Calculated properties

compound & space group & functional & enthalpy of formation [eV atom⁻¹] & experiment \\
\hline
YScO3 & Pnma & DFT-r2SCAN & -3.86 & - \\
Fe13Ge3 & Pm-3m & DFT-r2SCAN & -0.03 & - \\
lithium borohydride monoammoniate (Li(NH3)BH4) & Pnma & r²SCAN+rVV10 & -0.39 & - \\
ZrTa3N6 & P21/m & DFT-r2SCAN & -1.38 & - \\
Sc2Ni3Ge4 & Cmce & DFT-r2SCAN & -0.60 & - \\
cryolite-type potassium hexafluoroyttrate & P21/c & DFT-r2SCAN & -3.58 & - \\
MnP-type RhSb & - & DFT-r2SCAN & -0.52 & - \\
Ca2HgSb & Amm2 & r²SCAN+rVV10 & -0.93 & - \\
LiV2N3 & P63/mcm & DFT-r2SCAN & -1.12 & - \\
Cd2TiO4 & Fd-3m & DFT-r2SCAN & -2.13 & - \\
thiospinel CuZr2S4 & - & r²SCAN+rVV10 & -1.55 & - \\
CaAl2Se2S2 & Cccm & DFT-r2SCAN & -1.51 & - \\
ceria (CeO2) & Fm-3m & DFT-r2SCAN & -3.72 & formation enthalpy = -258.8 kcal/mol, or -3.7409 eV/atom (cerianite) \\
stannite Cu2ZnSiTe4 & I-42m & r²SCAN+rVV10 & -0.21 & - \\
ordered Mg0.5Hg0.5SiAs2 & I-4 & r²SCAN+rVV10 & -0.23 & - \\
Pt5ZnGa2 & Cmmm & DFT-r2SCAN & -0.59 & - \\
Na3Ag3Sb2 & R-3m & r²SCAN+rVV10 & -0.30 & - \\
Ni3Si & Pm-3m & DFT-r2SCAN & -0.43 & formation enthalpy = -149 kJ/mol (298 K) \\
spinel magnesium thiochromite & - & r²SCAN+rVV10 & -1.25 & - \\
Ruddlesden–Popper Ca3Mn2O7 & Cmc21 & r²SCAN+U & -2.68 & - \\
calcium hydride (CaH2) & Fm-3m & DFT-r2SCAN & -0.65 & CaH2 (Pnma): formation enthalpy = -181.5 kJ/mol (single crystal, 298 K) \\
Cu2Hg3P10 & R3m & DFT-r2SCAN & -0.09 & - \\
NaCuO2 & C2/m & DFT-r2SCAN & -1.17 & - \\
CdZn2O3 & Imm2 & r²SCAN+rVV10 & -1.49 & - \\
Al2IrO6 & P42/mnm & DFT-r2SCAN & -2.15 & - \\
Zr5ZnPb3 & P63/mcm & DFT-r2SCAN & -0.44 & - \\
SrPd2P2 & P4/mmm & DFT-r2SCAN & -0.88 & - \\
Ruddlesden–Popper Sr3V2O7 & I4/mmm & DFT-HSE06 & -2.90 & - \\
MgCoZn & Imma & DFT-r2SCAN & -0.09 & - \\
Ni4Ir3 & I4/mmm & DFT-r2SCAN & 0.06 & - \\
Ti3GaO & Cmcm & DFT-r2SCAN & -1.46 & - \\
Mn2Ni5Ge & P4/mmm & DFT-r2SCAN & -0.23 & - \\